borophosphosilicate glass (Si28B6P4O75, B:P:Si = 3:2:14), one NO molecule, at one cell's bottleneck, in a ring of 7 Si, 1 B, 1 P and 9 O atoms, centred 2.21 Å from the nearest atom of the undisturbed glass, closest contact N to B 2.52 Å, at the transition state
functional: r2SCAN+rVV10
remark: the glass is a bond-switching model; the search can miss sites where the gas takes an electron or reacts
ω_harm of the guest (highest mode, fixed host): 1980 cm^-1
2nd largest harmonic wavenumber of the guest species with the host immobilized: 260 cm^-1
3rd largest harmonic wavenumber of the guest species with the host immobilized: 230 cm^-1
4th highest harmonic frequency from the guest-only partial Hessian: 170 cm^-1
5th highest harmonic frequency from the guest-only partial Hessian: 100 cm^-1

amorphous Ga-Zn oxide (Ga:Zn = 1:2), 13 O atoms (those within 4 Å of the defect) at an O vacancy holding one H (charge +1; as H on metal; the missing O was bonded to 4 Zn; nearest metals Zn at 1.7 Å, Zn at 2.0 Å, Zn at 2.2 Å, Zn at 2.7 Å and Zn at 3.2 Å)
functional: r²SCAN
remark: not checked against measurements; a learned potential made the glass; without the cell's charged background, about 0.2 eV higher per unit of positive charge
site-averaged initial-state O 1s CLBE shift relative to the same sites without the defect: 0.04 eV

amorphous C96H54 (a-C:H, [H] = 36 at.%), reaction C=C + HBr → C(Br)-CH of one molecule with one C=C bond, at one 1.35 Å bond picked for a low transition state, with the attacked C bonded to 1 H and 2 C, and the double bond's other C to 1 H and 2 C at angles of 118° and 125° to the bond
functional: r2SCAN+rVV10
remark: the glass is a bond-switching model; the highest of 2 saddles
calculated HOMO–LUMO gap of the transition-state cell at Γ: 0.68 eV

F-43m InSb containing 4.5×10²⁰ cm⁻³ of As_Sb defects (3.12% of Sb sites), regular array of uncharged dopant atoms, r2SCAN+rVV10-optimized cell of the undoped host, spin-orbit effects omitted
functional: r²SCAN
remark: the same calculation in HSE06 missed its lab check
calculated ΔE_g on doping (host-like band edges): -0.067 eV

In vacancy close to the interface between HfO2 and the In-terminated InAs(001) surface, 3.5 Å into the InAs from interface 2, the lower cation-terminated (001) face of InAs against HfO2, at a site bonded to 4 As
functional: r²SCAN
remark: one site in one model; a nearby site is lower; a lower state of another sort isn't counted; not converged with the cell's size; the same calculation in HSE06 missed its lab check
effective correlation energy U (negative for negative-U behavior), charge state -2: -0.31 eV

Ti2AlN (space group P63/mmc), Ir on Ti's site
functional: optB86b-vdW on r2SCAN geometries
remark: not checked against measurements
solution energy of Ir relative to bulk Ir and bulk Ti: 2.45 eV

Ge(111), with one H on each top Ge atom, band of the antisymmetric C-H stretch of CH3 bonded to N (the lower in wavenumber of 2 such; 9 modes per cell) at the reacting site after the step Ge-H* + Hf(NMe2)4 → Ge-Hf(NMe2)3* + HNMe2, 1.2 nm² cell
functional: r2SCAN+rVV10
remark: the product may have lower forms
harmonic wavenumber of the lowest mode in the band: 2992 cm^-1
upper end of the band's harmonic frequency range: 3013 cm^-1

cubic Ru (space group Fm-3m, No. 225), pulled along [111] under a steady isostatic pressure of 4 GPa, otherwise free to deform, stress and strain zeroed after pressurization
functional: RPBE
remark: not checked against measurements; in r2SCAN an instability sets in before the peak
ideal tensile strength σ_ideal at the first Cauchy stress maximum: 49.5 GPa
engineering strain corresponding to the ideal tensile strength: 20 %

zircon-type HfSiO4, Ni_Hf, charge -2, spin 1, about C2v symmetry, nucleus: Hf with 8 O at 2.06 to 2.31 Å, 3.43 Å from the atom with the most spin, mean of 2 alike
functional: r2SCAN on HSE06 geometries
local spin population from Voronoi analysis: 0.001 electrons

[Sb(C3H2O4)(OH)4]- in aqueous media, octahedral, singlet, ligand bound by 2 carboxyl O; ligand, in any protonation state: malonate
functional: ωB97M-V/SMD//B3LYP-D4 with no outer waters
Wiberg bond order between antimony and the coordinated carboxyl oxygen: 0.43
lowest Sb–OH Wiberg bond index: 0.61
largest Sb–hydroxide Wiberg bond order: 0.62

amorphous In-Ga-Zn oxide (In:Ga:Zn = 2:1:2), O atom (bonded to 2 In and 1 Zn; 2.97 Å from the defect) at interstitial H (charge +1; as a hydroxyl; nearest metals Zn at 2.5 Å, In at 2.6 Å, In at 2.7 Å, Zn at 2.9 Å and In at 3.1 Å)
functional: LAK on r2SCAN geometries
remark: such values missed their lab check; a learned potential made the glass
¹⁷O quadrupole coupling C_Q (eQV_zz/h): -5.52 MHz

iron-doped zinc blende GaN, 4.17 at.% on the cation sublattice, zero pressure, one Ga46Fe2N48 SQS
functional: LDA
remark: the same calculation in HSE06 missed its lab check
calculated energy band gap (counting any defect levels): 0.76 eV

amorphous InGaZnO4 generated with a cooling rate of 270 K/ps, O atom (neighbours Zn at 1.91 Å (which has 4 O), In at 2.11 Å (5 O), In at 2.15 Å (3 O); 3.48 Å from the defect) at an O vacancy with one H 4.0 Å away (charge -1; as H on metal; the missing O was bonded to 2 In and 1 Ga; the metals nearest to the vacant site are Zn at 1.7 Å, In at 2.0 Å, In at 2.5 Å, Zn at 3.0 Å and Ga at 3.5 Å)
functional: r²SCAN
remark: not checked against measurements; a learned potential made the glass; it may ionize in a larger cell; metals trap two of the electrons, and in HSE06 such forms are almost never as stable as charge +1; without the cell's charged background, about 0.2 eV higher per unit of positive charge; with the core hole its sign may differ
O 1s binding energy shift in the initial-state approximation, relative to the O mean in the pristine film: -0.95 eV
initial-state contribution to the O 1s binding energy shift, referenced to the same atom with no defect present: -1.38 eV

tetragonal Al3Zr (space group I4/mmm, No. 139), unsupported 5.38-nm-thick nanosheet with (001) faces, made, D0₂₃ structure, symmetric Al-terminated slab of 37 layers, cut 2.14 Å above the next layer containing both Al and Zr
functional: RPBE on rescaled r2SCAN geometries
remark: not checked against measurements
excess energy with respect to bulk at 0 K with metallic aluminum as the reference for surplus atoms: 0.049 eV per atom
0 K surface excess energy per nominal area with a metallic Al reservoir for off-stoichiometric atoms: 1.20 J/m²

one excess Ti atom in hydrogenated a-SiCN at 39 at.% H, charge +2 e, most stable site in each amorphous cell, cell-averaged
functional: r²SCAN
remark: the glass is a bond-switching model
q_Bader(Ti): 1.75 e
total spin moment M_tot: 1 Bohr magnetons

4H-SiC (space group P63mc, No. 186), vanadium substituting for Si neighboring antisite Si on the C sublattice, 4H polytype, charge +2, spin 1/2, on the hexagonal site of C and the hexagonal site of Si, about Cs symmetry, nucleus: Si with 4 C at 1.88 to 1.90 Å, 3.59 Å from the atom with the most spin, mean of 2 alike
functional: r2SCAN on HSE06 geometries
local spin population from Voronoi analysis: 0.006 electrons

indium zinc oxide (amorphous, 2 In per 1 Zn), Zn atom (bonded to 4 O; 3.71 Å from the defect) at an O vacancy (charge 0; the missing O was bonded to 1 In and 2 Zn; nearest metals Zn at 1.7 Å, In at 1.8 Å, Zn at 2.4 Å, In at 3.5 Å and In at 3.5 Å)
functional: r²SCAN
remark: such values missed their lab check; a learned potential made the glass; includes a lasting rearrangement of the glass
C_Q (e²qQ/h) of ⁶⁷Zn: 14.9 MHz
electric field gradient asymmetry parameter: 0.87

an extra Ag atom in phosphosilicate glass with one P to eight Si, Fermi level at mid-gap
functional: r2SCAN+rVV10 on r2SCAN geometries
remark: not checked against measurements; the glass is a bond-switching model
ground-state charge state: 1 e

trigonal W2C (space group P-31m, No. 162), La diffusion by exchange with a vacancy, substitutional on the W site, paired with V_W
functional: RPBE on r2SCAN geometries
remark: not checked against measurements; activation energies built on it missed their lab check
E_m in the (001) plane: 4.16 eV
upper limit on the migration energy for diffusion in all three dimensions: 4.42 eV
highest transition-state energy among the impurity hops, referenced to the ground-state impurity–vacancy complex: 3.98 eV

a free-standing (001) film of 6 cation layers cut from monoclinic (P21/c) HfO2, 2×1 cell, bare, doped with 1 La for Hf and 1 F for O per 53 Å² cell, dopants in the middle layers
functional: one-shot HSE06 on r2SCAN+rVV10 orbitals and geometries
remark: not checked against measurements
E_sol(La), hexagonal La2O3 and HF consumed, monoclinic HfO2 and H2O released: 0.190 eV per La

gallium zinc oxide (amorphous, 1 Ga per 5 Zn), Zn atom (bonded to 5 O and 1 H; to 5 O without the defect; 2.05 Å from the defect) at an O vacancy with one H 2.4 Å away (charge -1; as H on metal; the missing O was bonded to 4 Zn; the metals nearest to the vacant site are Zn at 1.6 Å, Zn at 1.6 Å, Zn at 1.8 Å, Zn at 2.3 Å and Zn at 3.2 Å)
functional: r²SCAN
remark: such values missed their lab check; a learned potential made the glass; the structure isn't a minimum in HSE06; it may ionize in a larger cell; metals trap two of the electrons, and in HSE06 such forms are almost never as stable as charge +1; the sign means little, as η is near 1
C_Q (e²qQ/h) of ⁶⁷Zn: 9.5 MHz
electric field gradient asymmetry parameter: 0.96

cubic ZrC (space group Fm-3m, No. 225), Mn_Zr, element-rich limits at μ_i = μ_i(pure element) or where a vacancy formation energy reaches zero, other compounds neglected
functional: r²SCAN
remark: not checked against measurements
solution energy of Mn under Zr-rich conditions, relative to bulk Mn: 2.75 eV
solution energy of Mn under C-rich conditions, relative to bulk Mn: 1.61 eV

H2O2/HF(aq) oxidation of the Si-H bond of SiH-H at the edge of an H-passivated 10-Si-atom cage cut from bulk silicon, mimicking (100) silicon, 3 additional explicit water molecules, 1 M preassociated etchant, single-step oxidation
functional: r2SCAN-D4/SMD//B3LYP-D4
remark: this method missed its lab check
ΔG(separated reactants → reactant complex) at 25 °C: 27.8 kJ/mol
activation free energy ΔG‡ with respect to the isolated reactants for Si–H/O–O cleavage and Si–O/H–O formation with 4 H transferred at 25 °C: 93.4 kJ/mol
relative Gibbs energy of the post-reaction complex (25 °C, separated reactants as zero): -393.3 kJ/mol

α-Al2O3 (space group R-3c, No. 167), (Y_Al + C_Al) complex, charge +1, atom: C with 3 O at 1.30 Å and 1 Y at 3.12 Å, part of the defect
functional: r²SCAN
QTAIM atomic charge of C in the ground state: 2.32 e